DFT results

SrCu2In in R-3m / DFT-r2SCAN / volume-normalized absorption cross section of a small nanosphere in water (400–700 nm): 39 μm²/μm³ / volume-normalized absorption cross section of a small nanosphere in water (700–1350 nm): 4.5 μm²/μm³
VMoB2 in Amm2 / DFT-r2SCAN / volume-normalized absorption cross section of a small nanosphere in water (400–700 nm): 14 μm²/μm³ / volume-normalized absorption cross section of a small nanosphere in water (700–1350 nm): 5.0 μm²/μm³
Y4SiAsSe2 in P2/m / DFT-r2SCAN / volume-normalized absorption cross section of a small nanosphere in water (400–700 nm): 14 μm²/μm³ / volume-normalized absorption cross section of a small nanosphere in water (700–1350 nm): 11 μm²/μm³
CaCuAgGa2 in I-4m2 / DFT-r2SCAN / volume-normalized absorption cross section of a small nanosphere in water (400–700 nm): 31 μm²/μm³ / volume-normalized absorption cross section of a small nanosphere in water (700–1350 nm): 4.4 μm²/μm³
Ti8ON4 in P-4m2 / DFT-r2SCAN / volume-normalized absorption cross section of a small nanosphere in water (400–700 nm): 18 μm²/μm³ / volume-normalized absorption cross section of a small nanosphere in water (700–1350 nm): 4.7 μm²/μm³
Li4Nd3Ge4 in Immm / DFT-r2SCAN / volume-normalized absorption cross section of a small nanosphere in water (400–700 nm): 14 μm²/μm³ / volume-normalized absorption cross section of a small nanosphere in water (700–1350 nm): 5.9 μm²/μm³
HfNi2B2 in I4/mmm / DFT-r2SCAN / volume-normalized absorption cross section of a small nanosphere in water (400–700 nm): 21 μm²/μm³ / volume-normalized absorption cross section of a small nanosphere in water (700–1350 nm): 3.9 μm²/μm³
La2YGa2 in P4/mbm / DFT-r2SCAN / volume-normalized absorption cross section of a small nanosphere in water (400–700 nm): 22 μm²/μm³ / volume-normalized absorption cross section of a small nanosphere in water (700–1350 nm): 5.7 μm²/μm³
WCr5 in Cmmm / DFT-r2SCAN / volume-normalized absorption cross section of a small nanosphere in water (400–700 nm): 6.9 μm²/μm³ / volume-normalized absorption cross section of a small nanosphere in water (700–1350 nm): 2.1 μm²/μm³
LaLuNi2Si4 in Amm2 / DFT-r2SCAN / volume-normalized absorption cross section of a small nanosphere in water (400–700 nm): 15 μm²/μm³ / volume-normalized absorption cross section of a small nanosphere in water (700–1350 nm): 7.1 μm²/μm³
YAgO in P4/nmm / DFT-r2SCAN / volume-normalized absorption cross section of a small nanosphere in water (400–700 nm): 40 μm²/μm³ / volume-normalized absorption cross section of a small nanosphere in water (700–1350 nm): 3.1 μm²/μm³
HfTaMo14 in Cmmm / DFT-r2SCAN / volume-normalized absorption cross section of a small nanosphere in water (400–700 nm): 9.6 μm²/μm³ / volume-normalized absorption cross section of a small nanosphere in water (700–1350 nm): 3.8 μm²/μm³
Mg4HfIn5 in P4/mmm / DFT-r2SCAN / volume-normalized absorption cross section of a small nanosphere in water (400–700 nm): 9.3 μm²/μm³ / volume-normalized absorption cross section of a small nanosphere in water (700–1350 nm): 2.6 μm²/μm³
Mg6ZnIn2 in P-62m / DFT-r2SCAN / volume-normalized absorption cross section of a small nanosphere in water (400–700 nm): 6.6 μm²/μm³ / volume-normalized absorption cross section of a small nanosphere in water (700–1350 nm): 2.0 μm²/μm³
V4WRu3 in Pmmm / DFT-r2SCAN / volume-normalized absorption cross section of a small nanosphere in water (400–700 nm): 7.5 μm²/μm³ / volume-normalized absorption cross section of a small nanosphere in water (700–1350 nm): 3.1 μm²/μm³
La3AuIn3Ge2 in P-62m / DFT-r2SCAN / volume-normalized absorption cross section of a small nanosphere in water (400–700 nm): 13 μm²/μm³ / volume-normalized absorption cross section of a small nanosphere in water (700–1350 nm): 4.1 μm²/μm³